Calculated properties

crystal	space group	case	method	remark	result
amorphous Ga-Zn mixed oxide with a molar Ga-to-Zn ratio of 1:1	-	Zn atom (bonded to 4 O; 3.91 Å from the defect) at interstitial H (charge +1; as a hydroxyl; nearest metals Ga at 2.4 Å, Zn at 2.6 Å, Ga at 3.2 Å, Zn at 3.4 Å and Zn at 3.6 Å)	LAK on r2SCAN geometries	such values missed their lab check; a learned potential made the glass; includes a lasting rearrangement of the glass	quadrupole coupling C_Q of ⁶⁷Zn -20.4 MHz
ZrHfO$_{4}$	Pc	substitutional silicon impurity at the hafnium site neighboring a substitutional nitrogen impurity at the oxygen site, polar orthorhombic phase, Hf and Zr in alternate (001) planes, charge +3, at a 3-fold site of O, C1 symmetry, local vibrational mode: the highest of 2	RPBE at r2SCAN's lattice	its lab check passed, but had no case like this	harmonic wavenumber 929 cm-1
the reaction Mo(C6H6)2* → Mo(C6H6)* + C6H6* on Mo/N-terminated β-Mo2N(001)	-	-	harmonic transition-state theory on r2SCAN+rVV10//rev-vdW-DF2	the same calculation in rev-vdW-DF2 missed its lab check on barriers; an adsorbed state has a lower form, perhaps behind a barrier; the path may rise further; a lower path, on which other bonds change too, may exist; only an estimate, as no saddle converged	log10 of the forward rate constant in s⁻¹ (200 °C) 0.0; log10 of the forward rate constant in s⁻¹ (300 °C) 2.3; log10 of the forward rate constant in s⁻¹ (400 °C) 3.8
reaction HCOOH* → HCO* + OH* on Ru(0001) precovered with 1.3 dmbd per nm²	-	1.59 nm² cell, dmbd: 2,3-dimethylbutadiene	rev-vdW-DF2	this method missed its lab check on clean surfaces' barriers; any barrier to entering the layer is left out	energy of the transition state relative to the gas-phase reactant -0.62 eV
aqueous-phase complexation reaction Hf(OH)$_{4}$(H$_{2}$O)$_{2}$ + C$_{6}$H$_{9}$N$_{3}$O$_{2}$ ⇌ Hf(C$_{6}$H$_{8}$N$_{3}$O$_{2}$)(OH)$_{3}$(H$_{2}$O) + 2 H$_{2}$O	-	ligand, in any protonation state: L-histidinate	r2SCAN-D4/SMD//B3LYP-D4 with no outer waters	not checked against measurements, and ωB97M-V/SMD's mean absolute error on binding constants is 9.3 log units	log10 of the equilibrium constant at 25 °C 5.7
heavily oxygen-doped GaAlAs$_{2}$ (P-4m2) with 6.25% arsenic-site substitution (1.4×10²¹ cm⁻³)	-	ordered alloy, periodic array of neutral dopants, at the undoped r2SCAN lattice, site symmetry mm2, no spin-orbit coupling	HSE06 on r2SCAN geometries	not checked against measurements; another form is close in energy, and other methods may prefer it	magnetic moment per dopant 1 μB; magnetic moment on O 0.04 μB; magnetic moment on O's neighbors 0.25 μB
interfacial Mo in the Ir(111)/SiO$_{2}$(0001) coincidence interface (crystalline SiO$_{2}$, α-quartz structure, O-terminated)	-	solute coverage 1 atom per 0.83 nm², 13:4 coincidence cell, 13.9° rotation, SiO$_{2}$ strained -0.4% and -0.4%	DFT (r2SCAN)	this method missed its lab check; an idealized interface, with no sites tried inside the SiO2; the partner has distorted; the fracture surfaces are metastable; the bare oxygen-rich face may have a lower form	Rice-Wang change in the work of separation per solute atom (negative if embrittling) (solute on the Ir fracture surface) 0.81 eV; change in the work of separation per area (solute on the Ir fracture surface) 0.16 J/m²
TaSi$_{2}$	P6$_{2}$22	$\mathrm{O_{i}}$ diffusion	RPBE on rescaled r2SCAN geometries	not checked against measurements; reaching this path from the most stable site may cost more; by separate channels that join only at a higher energy	migration barrier for diffusion within the (001) plane (without zero-point energy) 0.44 eV; migration barrier for diffusion within the (001) plane (with zero-point energy from r2SCAN) 0.43 eV
diamond (C)	-	substitutional oxygen neighboring substitutional aluminum, charge -2, spin 1/2, about C1 symmetry, nucleus: C with 4 C at 1.53 to 1.55 Å, 2.33 Å from the atom with the most spin	r2SCAN on HSE06 geometries	in a test radical the isotropic part was over 25% off the all-electron value	isotropic ¹³C hyperfine coupling a 24.6 MHz; axial ¹³C hyperfine coupling b (A∥ = a + 2b) 2.02 MHz
parallel bilayer of Bi2Se3 in AbCaB AbCaB stacking	-	sites labeled bottom to top, uppercase for anions and lowercase for cations	DFT (LDA)	not checked against measurements	energy relative to AbCaB CaBcA stacking 64.53 meV per unit cell; interlayer spacing between the facing atomic planes 2.734 Å; interlayer shear mode of rigid layers 9.0 cm-1; interlayer breathing mode of rigid layers 21.7 cm-1
amorphous In-Ga mixed oxide with a molar In-to-Ga ratio of 1:2	-	Ga atom (bonded to 5 O; 3.34 Å from the defect) at an O vacancy holding one H (charge -1; as H on metal; the missing O was bonded to 1 In and 3 Ga; nearest metals Ga at 1.7 Å, Ga at 1.9 Å, Ga at 2.2 Å, In at 2.5 Å and Ga at 3.4 Å)	DFT (r2SCAN)	not checked against measurements; a learned potential made the glass; it may ionize in a larger cell; metals trap two of the electrons, and in HSE06 such forms are almost never as stable as charge +1; without the cell's charged background, about 0.2 eV higher per unit of positive charge; with the core hole its sign may differ	initial-state Ga 1s binding-energy shift (relative to its element's mean in the defect-free film) -0.48 eV; initial-state Ga 1s binding-energy shift (relative to the same atom without the defect) 0.13 eV
indium at the coincidence-lattice interface of rhodium (111) with the titanium-terminated (111) face of TiN	-	solute coverage 1 atom per 1.00 nm², 16:13 coincidence cell, 13.9° rotation, TiN strained -0.4% and -0.4%	DFT (r2SCAN)	not checked against measurements; an idealized interface, with no sites tried inside the TiN; the conductor would break within itself first	free-surface segregation energy from a substitutional site in bulk Rh (negative if bound) (solute on the TiN fracture surface) -0.09 eV